Simulation summary

orthorhombic RbPrZnS3 (Pnma, no. 62) | HSE (remark: 4f levels left out) | computed E_g (direct): 3.12 eV
rhombohedral WMoO6 (R3, no. 146) | r²SCAN+U | computed E_g (direct): 2.71 eV
rhombohedral Nb2B2C (R-3m, no. 166) | anisotropic Eliashberg theory in PBEsol | superconducting critical temperature T_c (anisotropic Migdal–Eliashberg): 13.5 K
trigonal Ga3Mo4Se11 (P321, no. 150) | HSEsol | net magnetic moment μ: 0.00 μB per atom
orthorhombic ZnGaGeN3 (C2221, no. 20) | r²SCAN | mass density: 6.07 g/cm³ | signed distance to the hull of all other phases (positive above): 12 meV atom⁻¹ | E_coh: 4.16 eV atom⁻¹
rhombohedral Al4Si4C7 (R-3m, no. 166), temperature: 300 | r²SCAN | maximum directional lattice thermal conductivity at 300 K from the Boltzmann transport equation with r2SCAN: 83.05 W m-1 K-1 | average LTC at 300 K excluding isotope scattering, from r2SCAN Boltzmann transport calculations: 71.37 W m-1 K-1 | proportion of heat-carrying phonon scattering due to four-phonon interactions in an r2SCAN BTE calculation at 300 K: 4.1 % | phonon mean free path at 50% cumulative lattice thermal conductivity at 300 K (BTE, r2SCAN): 109.9 nm | a-axis lattice thermal conductivity at 300 K (r2SCAN, phonon BTE): 83.05 W m-1 K-1 | b-axis κ_l at T = 300 K obtained by solving the BTE with the r²SCAN functional: 83.05 W m-1 K-1
tetragonal Tl2CdSiS4 (I-42m, no. 121) | r²SCAN+rVV10 | formation energy from the elements: -0.70 eV atom⁻¹
hexagonal In4SeS3 (P63/mmc, no. 194) | r²SCAN+rVV10 | bulk modulus K: 30 GPa
trigonal Fe5F18 (P-31m, no. 162), temperature: 300 | Boltzmann equation in r²SCAN+U | r2SCAN+U BTE mode-averaged phonon linewidth normalized by frequency at 300 K: 3.20 % | κ_C/(κ_P + κ_C) at T = 300 K (r2SCAN+U phonon BTE): 14.94 %
orthorhombic Fe2Al2As2O9 (Pbam, no. 55) | r²SCAN+U | computed E_g (direct): 2.76 eV
WMoS4 (P-6m2) | HSE06+D3 | formation energy from the elements: -0.93 eV atom⁻¹
TiO2 (Pbcn) | HSE | ε_inf: 5.98 | frequency of the lowest-lying optic mode at the zone centre: 43 1/cm | ω_max(Γ) with LO–TO splitting: 838 1/cm; vs lab value: TiO2 (rutile, P42/mnm): electronic permittivity 7.33 (low temperature)
monoclinic Ho3Ni2TaO9 (P21/c, no. 14) | r²SCAN+U (remark: 4f moments left out) | largest atom-resolved magnetic moment: 1.69 μ_B | lowest energy among non-FM spin configurations, referenced to FM: -34.6 meV per magnetic atom
monoclinic BaS8 (C2, no. 5) | r²SCAN | mass density: 2.50 g/cm³ | E_coh: 3.39 eV atom⁻¹
hexagonal TaRu7 (P-6m2, no. 187) | r²SCAN | mass density: 13.16 g/cm³ | signed distance to the hull of all other phases (positive above): 39 meV atom⁻¹ | E_coh: 6.60 eV atom⁻¹ | total density of states (TDOS) at E_F: 1.02 per eV per atom
orthorhombic ScSbS3 (Pnma, no. 62) | r²SCAN+D4 | computed E_g (direct): 1.77 eV